Computed values

- Zr4CoPt (I422): PBEsol+DMFT largest lasting moment of a d shell in the paramagnet 0.215 μB, largest instantaneous moment of a d shell 1.452 μB, mass enhancement of the quasiparticles 1.080
- CdMnSe2 (P-3m1, trigonal), superlattice with 1/1 periodicity: PBEsol+DMFT largest lasting moment of a d shell in the paramagnet 4.772 μB, largest instantaneous moment of a d shell 4.796 μB
- CCrSnV (P-3m1, trigonal): PBEsol+DMFT largest lasting moment of a d shell in the paramagnet 0.693 μB, largest instantaneous moment of a d shell 2.045 μB, mass enhancement of the quasiparticles 1.504
- CrMoAs4 (P-3m1), 2 + 2 superlattice: PBEsol+DMFT largest lasting moment of a d shell in the paramagnet 0.332 μB, largest instantaneous moment of a d shell 2.064 μB, mass enhancement of the quasiparticles 1.263
- MnOsSn4 (I422, tetragonal): PBEsol+DMFT largest lasting moment of a d shell in the paramagnet 2.785 μB, largest instantaneous moment of a d shell 3.087 μB
- CoSn2 (I4/mcm): PBEsol+DMFT largest lasting moment of a d shell in the paramagnet 0.163 μB, largest instantaneous moment of a d shell 1.386 μB, mass enhancement of the quasiparticles 1.343
- B2 MnRh: PBEsol+DMFT largest lasting moment of a d shell in the paramagnet 3.730 μB, largest instantaneous moment of a d shell 3.870 μB
- GaIrLiNi (F-43m, cubic): PBEsol+DMFT largest lasting moment of a d shell in the paramagnet 0.090 μB, largest instantaneous moment of a d shell 0.991 μB, mass enhancement of the quasiparticles 1.263
- AuPt4Ru (Amm2, orthorhombic): PBEsol+DMFT largest lasting moment of a d shell in the paramagnet 0.473 μB, largest instantaneous moment of a d shell 1.683 μB, mass enhancement of the quasiparticles 1.139
- marcasite-type ruthenium dinitride: PBEsol+DMFT largest lasting moment of a d shell in the paramagnet 0.148 μB, largest instantaneous moment of a d shell 1.466 μB, mass enhancement of the quasiparticles 1.198
- GeRu2SiZr (Pmmn, orthorhombic), superlattice with 2/2 periodicity: PBEsol+DMFT largest lasting moment of a d shell in the paramagnet 0.039 μB, largest instantaneous moment of a d shell 1.439 μB, mass enhancement of the quasiparticles 1.076
- MnP-type rhodium germanide: PBEsol+DMFT largest lasting moment of a d shell in the paramagnet 0.037 μB, largest instantaneous moment of a d shell 1.181 μB, mass enhancement of the quasiparticles 1.074
- Al2GaInMn4 (P4/mmm, tetragonal), superlattice with 1/1 periodicity: PBEsol+DMFT largest lasting moment of a d shell in the paramagnet 2.565 μB, largest instantaneous moment of a d shell 2.967 μB
- CoTi (Pm-3m, cubic): PBEsol+DMFT largest lasting moment of a d shell in the paramagnet 0.426 μB, largest instantaneous moment of a d shell 1.625 μB, mass enhancement of the quasiparticles 1.586
- CuPdTe4 (P2/m, monoclinic): PBEsol+DMFT largest lasting moment of a d shell in the paramagnet 0.041 μB, largest instantaneous moment of a d shell 0.817 μB, mass enhancement of the quasiparticles 1.015
- MnMo2O8Zn (P-1, triclinic), superlattice with 2/2 periodicity: PBEsol+DMFT largest lasting moment of a d shell in the paramagnet 4.731 μB, largest instantaneous moment of a d shell 4.761 μB
- CoRhPt4 (Cmmm), 1 + 1 superlattice: PBEsol+DMFT largest lasting moment of a d shell in the paramagnet 1.692 μB, largest instantaneous moment of a d shell 1.975 μB, mass enhancement of the quasiparticles 2.446
- MnPd2Si (Cmcm): PBEsol+DMFT largest lasting moment of a d shell in the paramagnet 3.747 μB, largest instantaneous moment of a d shell 3.850 μB
- A15 trimolybdenum silicide (Pm-3n, cubic): PBEsol+DMFT largest lasting moment of a d shell in the paramagnet 0.084 μB, largest instantaneous moment of a d shell 1.740 μB, mass enhancement of the quasiparticles 1.094
- AsCaHMn (P4/nmm, tetragonal): PBEsol+DMFT largest lasting moment of a d shell in the paramagnet 2.234 μB, largest instantaneous moment of a d shell 2.805 μB
- BCRu2Y4Zn2 (Pmma, orthorhombic), superlattice with 2/2 periodicity: PBEsol+DMFT largest lasting moment of a d shell in the paramagnet 0.080 μB, largest instantaneous moment of a d shell 1.519 μB, mass enhancement of the quasiparticles 1.041
- AsMo2P (Pmm2, orthorhombic), superlattice with 4/4 periodicity: PBEsol+DMFT largest lasting moment of a d shell in the paramagnet 0.101 μB, largest instantaneous moment of a d shell 1.744 μB, mass enhancement of the quasiparticles 1.105
- O2SiV (R-3m, rhombohedral): PBEsol+DMFT largest lasting moment of a d shell in the paramagnet 0.778 μB, largest instantaneous moment of a d shell 1.880 μB, mass enhancement of the quasiparticles 1.959
- NbS2 (R-3m): PBEsol+DMFT largest lasting moment of a d shell in the paramagnet 0.160 μB, largest instantaneous moment of a d shell 1.676 μB, mass enhancement of the quasiparticles 1.116
- BC2MoW (Imm2, orthorhombic), superlattice with 1/1 periodicity: PBEsol+DMFT largest lasting moment of a d shell in the paramagnet 0.145 μB, largest instantaneous moment of a d shell 1.719 μB, mass enhancement of the quasiparticles 1.079
- Ni2S6Te (P-31m, trigonal): PBEsol+DMFT largest lasting moment of a d shell in the paramagnet 0.181 μB, largest instantaneous moment of a d shell 1.128 μB, mass enhancement of the quasiparticles 1.236
- YLuNi4Sb2 (P-3m1), 2 + 2 superlattice: PBEsol+DMFT largest lasting moment of a d shell in the paramagnet 0.088 μB, largest instantaneous moment of a d shell 0.973 μB, mass enhancement of the quasiparticles 1.289
- Fe6GeSi (Pm-3, cubic), superlattice with 1/1 periodicity: PBEsol+DMFT largest lasting moment of a d shell in the paramagnet 1.335 μB, largest instantaneous moment of a d shell 2.120 μB, mass enhancement of the quasiparticles 3.116
- AlFe6NSc (P4mm, tetragonal), superlattice with 1/1 periodicity: PBEsol+DMFT largest lasting moment of a d shell in the paramagnet 1.663 μB, largest instantaneous moment of a d shell 2.253 μB, mass enhancement of the quasiparticles 3.218
- FeNi4Pd (P-3m1, trigonal), superlattice with 1/1 periodicity: PBEsol+DMFT largest lasting moment of a d shell in the paramagnet 2.108 μB, largest instantaneous moment of a d shell 2.526 μB
- GeLaTi (P4/nmm, tetragonal): PBEsol+DMFT largest lasting moment of a d shell in the paramagnet 0.359 μB, largest instantaneous moment of a d shell 1.654 μB, mass enhancement of the quasiparticles 1.212
- Au2CoCu2In2Ni (P-4m2, tetragonal), superlattice with 1/1 periodicity: PBEsol+DMFT (remark: not the ground state) largest lasting moment of a d shell in the paramagnet 0.791 μB, largest instantaneous moment of a d shell 1.542 μB, mass enhancement of the quasiparticles 1.911